First-principles data

* Si-O bond breaking by H2O2(aq), without O-O scission, in SiO2 modeled as a Si(OSiH3)3-OH cluster, 3 extra explicit H2O, [etchant] = 1 M, associative pathway: PBE0-D3(BJ)/SMD//B3LYP-D4 (remark: this method missed its lab check) ΔGRC relative to isolated reactants (T = 25 °C) 19.9 kJ mol⁻¹, ΔG(separated reactants → TS1) for Si-O formation with 3 H transfers at 25 °C 84.0 kJ mol⁻¹, G_rel of the intermediate (adduct, 25 °C, separated reactants as reference) 70.8 kJ mol⁻¹, relative free energy of TS2 at 25 °C (Si-O cleavage, separated reactants taken as zero) 83.0 kJ mol⁻¹, Gibbs free energy of the product complex relative to the separated reactants at 25 °C 39.1 kJ mol⁻¹
* reaction of the OH⁻ anion with SiH3–GeH3 (model compound for SiGe) that cleaves the Si–Ge linkage in water, 3 extra explicit H2O, [etchant] = 1 M, associative pathway: ωB97M-V/SMD//B3LYP-D4 (remark: this method missed its lab check) ΔGRC relative to isolated reactants (T = 25 °C) 31.6 kJ mol⁻¹, Gibbs free energy change at 25 °C from the separated reactants to transition state 1 (Si-O bond-forming step) 52.7 kJ mol⁻¹, G_rel of the 1st intermediate (adduct, T = 25 °C, referenced to separated reactants) 19.7 kJ mol⁻¹, G_rel of intermediate 2 after bond scission and attachment of a new group to the center (25 °C, reference: separated reactants) 4.2 kJ mol⁻¹, ΔG(TS3, H transfer) vs. separated reactants at 25 °C 13.4 kJ mol⁻¹, Gibbs free energy of the product complex relative to the separated reactants at 25 °C -67.7 kJ mol⁻¹
* aqueous oxidation of the Si-H bond of SiH-H on an edge of a ten-atom cage cut from silicon and capped with H, as on a (100) face (a cluster model of silicon) by HO2⁻, stepwise oxidation mechanism, 3 additional explicit waters, etchant concentration 1 mol/L: PBE0-D3(BJ)/SMD//B3LYP-D4 (remark: this method missed its lab check) ΔGRC relative to isolated reactants (T = 25 °C) 36.0 kJ mol⁻¹, Gibbs free energy change at 25 °C from the separated reactants to transition state 1 (Si-O bond-forming step) 38.7 kJ mol⁻¹, G_rel of the intermediate (adduct, 25 °C, separated reactants as reference) 15.7 kJ mol⁻¹, ΔG‡ of TS2 for H transfer with O–H formation, Si–H cleavage and O–O cleavage at 25 °C, measured from the separated reactants 62.1 kJ mol⁻¹, Gibbs free energy of the product complex relative to the separated reactants at 25 °C -409.3 kJ mol⁻¹
* acidic hydrolysis of the SiC or SiCO cluster model Si(OH)3-CH2SiH3 at its Si–C bond by H3O⁺ in the aqueous phase, extra explicit H2O: 2, etchant: 1 mol/L, mechanism: dissociative: ωB97M-V/SMD//B3LYP-D4 (remark: this method missed its lab check; probably too high, as the hydronium must stay beside the bond) ΔGRC relative to isolated reactants (T = 25 °C) 26.9 kJ mol⁻¹, Gibbs free energy change from the isolated reactants to the first transition state, which involves hydrogen transfer, at 25 °C 150.6 kJ mol⁻¹, free energy of INT1 (bond still intact) relative to isolated reactants at 25 °C 122.6 kJ mol⁻¹, G_IM2 − ΣG(isolated reactants) at 25 °C (bond-cleaved intermediate with the vacated site unoccupied) 103.0 kJ mol⁻¹, Gibbs energy ΔG of transition state 3 (silicon–oxygen bond formation) at 25 °C with respect to the reactants at infinite separation 118.4 kJ mol⁻¹, Gibbs free energy of the product complex relative to the separated reactants at 25 °C -49.7 kJ mol⁻¹
* the aqueous cleavage of the Si-O bond of Si(OH)3-OSiH3 (a cluster model of SiO2) by NH2OH (by its O), 3 further explicit waters, etchant at 1 mol/L, associative path: LC-ωPBE-D3(BJ)/SMD//B3LYP-D4 (remark: this method missed its lab check) ΔGRC relative to isolated reactants (T = 25 °C) 15.8 kJ mol⁻¹, Gibbs free energy change at 25 °C from the separated reactants to transition state 1 (Si-O bond-forming step) 50.0 kJ mol⁻¹, G_rel of the 1st intermediate (adduct, T = 25 °C, referenced to separated reactants) 35.4 kJ mol⁻¹, G(INT2, adduct) − G(separated reactants) at 25 °C 88.5 kJ mol⁻¹, Gibbs free energy of the product complex relative to the separated reactants at 25 °C 44.7 kJ mol⁻¹
* Ge-Ge bond cleavage by F⁻ in the germanium cluster model GeH(GeH3)(OH)-GeH3 in water, direct mechanism with no adduct intermediate, 3 additional explicit waters, etchant concentration 1 mol/L: r²SCAN-D4/SMD//B3LYP-D4 (remark: this method missed its lab check) ΔGRC relative to isolated reactants (T = 25 °C) 23.5 kJ mol⁻¹, Gibbs energy at 25 °C of transition state 1 (Ge–F formation with Ge–Ge scission) with respect to the infinitely separated reactants 112.9 kJ mol⁻¹, relative Gibbs energy ΔG of the intermediate (bond cleaved, incoming group bound to the central atom, 25 °C, separated reactants as zero) 104.3 kJ mol⁻¹, relative free energy of the second transition structure (H transfer) at 25 °C, with the sum of the isolated reactants set to zero 109.9 kJ mol⁻¹, Gibbs free energy of the product complex relative to the separated reactants at 25 °C 45.8 kJ mol⁻¹
* aqueous cleavage of the Si-O bond of Si(CH3)3-OSi(OH)3 (a cluster model of a silylated oxide or low-k film) by NH2OH (by its O), direct mechanism with no adduct intermediate, 3 additional explicit waters, etchant concentration 1 mol/L: ωB97M-V/SMD//B3LYP-D4 (remark: this method missed its lab check) ΔGRC relative to isolated reactants (T = 25 °C) 15.9 kJ mol⁻¹, Gibbs energy of the transition state relative to the separated reactants (Si-O forms and Si-O breaks, 25 °C) 117.4 kJ/mol, Gibbs free energy of the product complex relative to the separated reactants at 25 °C 37.9 kJ mol⁻¹
* aqueous-phase rupture of the Si–O linkage in Si(OSiH3)2(OH)-OSiH3, a cluster mimicking SiO2, by a pair of HF molecules, 3 additional explicit water molecules, 1 M preassociated etchant, associative pathway: r²SCAN-D4/SMD//B3LYP-D4 (remark: this method missed its lab check) ΔGRC relative to isolated reactants (T = 25 °C) 23.4 kJ mol⁻¹, Gibbs free energy change at 25 °C from the separated reactants to transition state 1 (Si-F bond-forming step) 58.0 kJ mol⁻¹, G_rel of the 1st intermediate (adduct, T = 25 °C, referenced to separated reactants) 43.2 kJ mol⁻¹, G(INT2, adduct) − G(separated reactants) at 25 °C 45.2 kJ mol⁻¹, Gibbs free energy of the product complex relative to the separated reactants at 25 °C 18.6 kJ mol⁻¹